We ran DFT (LDA) on polar orthorhombic (Pca21) Hf0.5Zr0.5O2 with Ba on 6.25% of the cation sites and W on 6.25% of the cation sites (stress-free, one quasi-random Hf14Zr14Ba2W2O64 cell, single domain, axis 1 the long one and 3 along the polarization as counted from fluorite) (remark: not checked against measurements) and found that its thin-film piezoelectric coefficient d33,f along c, substrate-clamped is -6.08 pm/V. When Al- and Mo-codoped o-HfO2 (Pca2₁), Al at 6.25% and Mo at 3.12% of the cation sublattice (stress-free, one Hf29Al2MoO64 SQS, monodomain, 1 = long axis, 3 = polarization direction with fluorite as the nonpolar reference) is calculated with DFT (LDA) (remark: not checked against measurements), the thin-film piezoelectric coefficient d33,f along c, substrate-clamped is -4.31 pm/V. We ran DFT-PBEsol on Be-doped polar orthorhombic HfO2 (Pca2₁) with Be on 3.12% of cation sites and charge-compensating vacancies on 1.56% of O sites ((111)-oriented film, ε = -2% (biaxial), one Hf31BeO63 special quasirandom structure, monodomain, x1 along the long cell axis, x3 along P referenced to fluorite) (remark: not checked against measurements) and found that its d33,f along the film normal is -2.42 pm/V.